DFT results

| crystal | system | functional | remark | result |
|---|---|---|---|---|
| slab model of the tetragonal HfO₂ (100) surface (P42/nmc, free-standing, 3 cation layers) | orientation given in the axes of a 3.6 × 3.6 × 5.2 Å cell, both faces clean | r²SCAN+rVV10 | not checked against measurements; the film left that phase as it relaxed, and what it became depends on the search | mean bond length of O bound to 2 cations (at the face with the lower vacuum level) 1.96 Å; mean Bader charge of O bound to 2 cations (at the face with the lower vacuum level) -1.24 e; mean bond length of O bound to 3 cations (at the face with the lower vacuum level) 2.11 Å; mean Bader charge of O bound to 3 cations (at the face with the lower vacuum level) -1.33 e |
| a free-standing (100) film of 6 cation layers cut from antipolar orthorhombic (Pbca) ZrO2 | indexed on a 10.1 × 5.3 × 5.1 Å cell, at -3% biaxial strain, bare | r²SCAN+rVV10 | not checked against measurements; it may have no barrier to the lower form; only metastable | mean bond length of O bound to 2 cations (at the face with the higher vacuum level) 2.01 Å; mean Bader charge of O bound to 2 cations (at the face with the higher vacuum level) -1.27 e; mean bond length of O bound to 3 cations (at the face with the higher vacuum level) 2.09 Å; mean Bader charge of O bound to 3 cations (at the face with the higher vacuum level) -1.32 e; mean bond length of O bound to 4 cations (at the face with the higher vacuum level) 2.24 Å; mean Bader charge of O bound to 4 cations (at the face with the higher vacuum level) -1.34 e |